First-principles data

HfF4(-111), top Hf atom (originally bonded to 6 F) carrying 4 CH3 (the surface has 4 F fewer), 1.78 nm² cell by r²SCAN+rVV10 -> Bader charge of the Hf atom 2.42 e, total Bader charge of the ligands -2.11 e, outward displacement of the Hf atom 0.91 Å, length of the Hf atom's shortest bond to the surface 2.19 Å, number of the Hf atom's remaining bonds to the surface 2
amorphous In-Zn-O with In:Zn = 1:5, O atom (bonded to 1 In and 3 Zn; 3.15 Å from the defect) at an O vacancy with one H 2.7 Å away (charge -1; as H on metal; the missing O was bonded to 4 Zn; the metals nearest to the vacant site are Zn at 1.6 Å, Zn at 1.7 Å, Zn at 1.7 Å, Zn at 2.8 Å and Zn at 3.1 Å) by LAK on r²SCAN geometries (remark: such values missed their lab check; a learned potential made the glass; metals trap two of the electrons, and in HSE06 such forms are almost never as stable as charge +1) -> quadrupole coupling C_Q of ¹⁷O 1.18 MHz
Si(111)-2×2 with adatoms plus rest atoms, clean, Al atom (in C2H6Al; bonded to 2 C, and to 2 Si of the surface) of reacted AlMe3 (split into C2H6Al (on Si) and CH3 (on Si)), adsorbed at an areal density of 0.65/nm² by r²SCAN ΔSCF on r²SCAN+rVV10 geometries (remark: not checked against measurements; the real surface's full reconstruction is left out; other products may be lower) -> core-level Al 2p3/2 binding-energy shift (relative to Al bonded to 3 C in gaseous AlMe3) -2.46 eV, initial-state part of the Al 2p3/2 shift (relative to Al bonded to 3 C in gaseous AlMe3) 0.27 eV, final-state (screening) part of the Al 2p3/2 shift (relative to Al bonded to 3 C in gaseous AlMe3) -2.73 eV
amorphous 2:3:1 indium-gallium-zinc oxide, O atom (bonded to 2 In, 1 Ga and 1 Zn; 3.53 Å from the defect) at an O vacancy with one H 2.1 Å away (charge -1; as H on metal; the missing O was bonded to 1 In and 2 Ga; the metals nearest to the vacant site are Ga at 1.6 Å, Ga at 1.6 Å, In at 2.3 Å, Ga at 3.5 Å and Ga at 3.8 Å) by LAK on r²SCAN geometries (remark: such values missed their lab check; a learned potential made the glass; metals trap two of the electrons, and in HSE06 such forms are almost never as stable as charge +1) -> quadrupole coupling C_Q of ¹⁷O -2.24 MHz
amorphous HfO2 on amorphous InGaZnO4, Hf atom (bonded to 6 O at 1.99 to 2.23 Å; 5.5 Å from the defect's centre; 1.0 Å into the amorphous HfO2 from the interface) at a Ga vacancy with added 2 H (charge -1; 4.0 Å into the amorphous InGaZnO4 from the interface) in a stack by HSE06 ΔSCF (remark: atoms' shifts narrowly missed their lab check; one small model of the interface; includes a wider rearrangement of the stack; the passivant doesn't stay bonded at the defect; the frozen core made Hf's shifts 21% too large in test molecules) -> core-level Hf 4f binding-energy shift (relative to the same atom without the defect) -0.89 eV
amorphous 1:4:1 indium-gallium-zinc oxide, O atom (bonded to 2 In and 1 Ga; 2.91 Å from the defect) at interstitial H (charge -1; as H on metal; nearest metals Ga at 1.5 Å, Ga at 2.6 Å, Ga at 2.6 Å, In at 2.9 Å and Zn at 3.2 Å) by DFT-r2SCAN (remark: not checked against measurements; a learned potential made the glass; usually not the lowest form at this charge; includes a lasting rearrangement of the glass; without the cell's charged background, about 0.2 eV higher per unit of positive charge; with the core hole its sign may differ) -> initial-state O 1s binding-energy shift (relative to its element's mean in the defect-free film) -0.15 eV, initial-state O 1s binding-energy shift (relative to the same atom without the defect) 0.03 eV
θ-Al₂O₃ [C2/m, No. 12], fluorine–hydrogen defect pair (F_O–Hᵢ), charge +1, spin 1/2, on the O site with 3 Al at a mean 1.83 Å, about C1 symmetry, nucleus: O with 4 Al at 1.77 to 2.00 Å, 2.25 Å from the atom with the most spin by DFT-HSE06 (remark: this charge is never the stable one) -> isotropic ¹⁷O hyperfine coupling a -28.4 MHz, axial ¹⁷O hyperfine coupling b (A∥ = a + 2b) -5.98 MHz, quadrupole coupling eQVzz/h of ¹⁷O -0.84 MHz, field-gradient asymmetry η 0.21, net spin on the atom (in its Voronoi cell) 0.033 electrons, net s spin on the atom (in its PAW sphere) 0.003 electrons
bare TiN (100) substrate, C atom (in C4H10Al; bonded to 3 H and C; one of 2 alike) of the adsorbed product of the step AlEt3 → AlEt2* + Et*, adsorbed at an areal density of 0.86/nm² by PBEsol ΔSCF on r²SCAN+rVV10 geometries (remark: its lab check passed, but had no case like this; the product may have lower forms; the hole is probably overscreened in this small cell) -> core-level C 1s binding energy (from the Fermi level, calibrated to one measured line) 285.36 eV
V₂N (vanadium nitride) [P-31m, No. 162], oxygen interstitial (Oᵢ), most stable position, O coordination: 6 V + 2 N, O precursor: H₂O, by-product: H₂ by DFT-r2SCAN (remark: not checked against measurements) -> solution energy (without zero-point energy) 0.10 eV, solution energy (with zero-point energy) -0.10 eV
low-k organosilicate glass (SiCOH) with a 1:3 CH3:Si ratio (Si₃₀C₁₀O₅₅H₃₀ supercell), reaction Si-O + H2S → Si-SH + H-O of one molecule with one Si-O bond, site selected as typical, Si–O distance 1.6 Å, first shell of 4 O for the attacked Si and 2 Si for the leaving O, Si–O–Si = 145° by PBE0-D3(BJ) on r²SCAN+rVV10 geometries (remark: the same calculation in r2SCAN+rVV10 missed its lab check on reaction energies; the glass is a bond-switching model) -> reaction energy (from the free gas and the empty glass, negative if favourable) 1.18 eV
R3m InGaZnO₄ with 11.1% of the Zn atoms replaced by Y (1.4×10²¹ cm⁻³), crystalline, Ga and Zn in distinct layers, ordered neutral dopants, lattice constants fixed at pristine r2SCAN values, SOC neglected by TASK on r²SCAN geometries (remark: not checked against measurements) -> Fermi level above the conduction band edge 1.234 eV
Re [P6₃/mmc, No. 194], under (0001)[1-100] shear, all other stress components relaxed by DFT-r2SCAN (remark: not checked against measurements; in r2SCAN the structure is unstable, or nearly so, even before it's strained; earlier instabilities weren't tested) -> engineering shear strain at the peak stress 8.4 %
O₂* dissociation to 2 O* on Ir(211) + 1.6 MeCp/nm², surface cell area 1.82 nm² by RPBE//rev-vdW-DF2 (remark: not checked against measurements; an adsorbed state may be short-lived) -> reaction energy (each species adsorbed separately) -2.54 eV
amorphous In-Ga-Zn oxide (In:Ga:Zn = 2:1:1), H atom (neighbours Ga at 1.70 Å (which has 4 O), In at 2.04 Å (2 O); nearest O at 2.54 and 2.68 Å) at an O vacancy holding one H (charge 0; as H on metal; the missing O was bonded to 1 In, 1 Ga and 1 Zn; nearest metals Ga at 1.7 Å, Zn at 1.9 Å, In at 2.5 Å, In at 3.7 Å and In at 3.9 Å) by HSE06 on r²SCAN geometries (remark: not checked against measurements; a learned potential made the glass; it may ionize in a larger cell; this form is never the stable one in HSE06) -> isotropic ¹H hyperfine coupling 72 MHz, principal ¹H hyperfine value (smallest in size) 66.0 MHz, principal ¹H hyperfine value (middle in size) 68.1 MHz, principal ¹H hyperfine value (largest in size) 82.0 MHz
bixbyite In2O3 [Ia-3], Ru on In's site, on the In site with 6 O neighbours at a mean 2.18 Å, net spin 2 μB at charge +1 and 1 μB at charge 0 by DD-r²SCAN (remark: such values missed their lab check) -> vertical photoionization energy (electron release from charge 0) 1.35 eV
SnS-type SnSiSeTe monolayer in which Si and Se sit on the upper side and Sn and Te on the lower side, diagonally polarized form, fully relaxed by DFT-r2SCAN (remark: not checked against measurements; the gap closes away from the polar form, so it's sensitive to the k-mesh) -> energy relative to the polar form 119.94 meV per 4-atom cell